DFT results

Within HSE06 ΔSCF on r²SCAN+rVV10 geometries, a surface Ge atom (bonded to 3 Ge, and to Ru of the adsorbate; 1.2 Å below the adsorbate-free surface's top heavy atom; one of 2 alike) beside reacted RuO4 (split into GeHO3Ru (with GeH from the slab, on Ge) and O (on Ge)) on H-terminated Ge(100)-(2×1) (one H per dimer atom) (adsorption density 0.78 nm⁻²) (remark: its lab check passed, but had no case like this; a 3p hole stands in for the 3d one; other products may be lower) is found to have an E_B(Ge 3d5/2) (adsorbate-free surface E_vac = 0, calibrated to one experimental line) of 33.75 eV and a Ge 3d5/2 core-level shift with respect to the substrate line of 0.04 eV.